crystal, space group, case, theory, remark, highest zone-center phonon frequency [cm⁻¹], lab value
Ti2SiC, "P4/mmm, tetragonal", -1% uniaxial strain along [100], HSE06, without LO-TO splitting, 568, -
FeRu3Ga12, "Amm2, orthorhombic", +3.6% biaxial strain in the (001) plane, r²SCAN, without LO-TO splitting, 341, -
AlB2N3, "P3m1, trigonal", +1% biaxial strain in the (11-20) plane, PBEsol, without LO-TO splitting, 1136, -
Ti2In, "P63/mmc, hexagonal", -, PBEsol, without LO-TO splitting, 275, -
MgHgZn2S4, "R3m, rhombohedral", -, PET-OMat-S (machine-learned potential), without LO-TO splitting, 362, -
CaGa2S2Se2, "Cccm, orthorhombic", -, HSE12, without LO-TO splitting, 392, -
cubic potassium tantalate, -, -, PBEsol, without LO-TO splitting, 533, "highest zone-centre phonon = 838 cm⁻¹ (cubic perovskite, 232 K, infrared reflectance)"
L11 PtCu, R-3m, +4.5% biaxial strain in the (11-20) plane, PET-OMAD-S (machine-learned potential), without LO-TO splitting, 192, -
Kr (krypton), "P63/mmc, hexagonal", at 2 GPa, LDA, without LO-TO splitting, 102, -
PdTe2 (palladium ditelluride), "P-3m1, trigonal", -1% uniaxial strain along [11-20], HSE06, without LO-TO splitting, 190, -
CaPtPb2O6, Cmmm, "+4.5% uniaxial strain along [100], other dimensions held", MACE-MPA-0 (machine-learned potential), without LO-TO splitting, 505, -
ordered In0.25Al0.75Sb, "P3m1, trigonal", "+3% biaxial strain in the (11-20) plane, other dimensions held", HSE06, without LO-TO splitting, 306, -
Cd2HgZnS4, P3m1, -, AM05, without LO-TO splitting, 319, -
Bi12SnO20, "I23, cubic", -2.4% uniaxial strain along [111], PBEsol, without LO-TO splitting, 622, -
MgGaTlSe2Te2, C2, +4.5% shear strain between [001] and [010], PBEsol, without LO-TO splitting, 257, -
ordered Mg0.5Cd0.5O, "C2/c, monoclinic", -, PBEsol, without LO-TO splitting, 551, -